Within r²SCAN+rVV10, the reaction Si-F + H2O → Si-OH + HF of one molecule with one Si-F bond in fluorinated silicate glass (SiOF) containing 7 at.% F (Si₃₆F₈O₆₈ cell) (at one 1.58 Å bond picked for a low product, with the attacked Si bonded to 1 F and 3 O, and the leaving F to 1 Si, in the product) (remark: the glass is a bond-switching model) is found to have a Si–O distance (attacked atom to the molecule's O) of 1.61 Å.
The reaction Si-CH3 + H2O → Si-OH + CH4 of one molecule with one Si-CH3 bond in hydrogenated a-SiC containing 42 atom % H (Si₄₀C₄₄H₆₀ supercell) (at one 1.88 Å bond picked for a low transition state, with the attacked Si bonded to 2 C and 2 Si, and the leaving C to 3 H and 1 Si at angles of 108°, 109° and 114° to the bond, in the product) was studied in r²SCAN+rVV10 (remark: the glass is a bond-switching model), where its Si–O distance (attacked atom to the molecule's O) equals 1.67 Å.
The reaction Si-H + H2O → Si-OH + H2 of one molecule with one Si-H bond in a-SiCN:H with 39 at.% H (modeled as Si₃₆N₂₂C₂₈H₅₄) (at one 1.49 Å bond picked as typical, with the attacked Si bonded to 1 H and 3 C, and the leaving H to 1 Si, in the product) was studied in r²SCAN+rVV10 (remark: the glass is a bond-switching model), where its Si–O distance (attacked atom to the molecule's O) equals 1.66 Å.